Simulation summary

Within RPBE, Ni diffusion along the Σ3(111)[1-10] symmetric tilt GB in bcc W (remark: the same calculation in r2SCAN missed its lab check) is found to have a migration energy of the Ni interstitial or interstitialcy along [1-10] of 2.40 eV and a migration energy of the Ni interstitial or interstitialcy along [11-2] of 2.40 eV.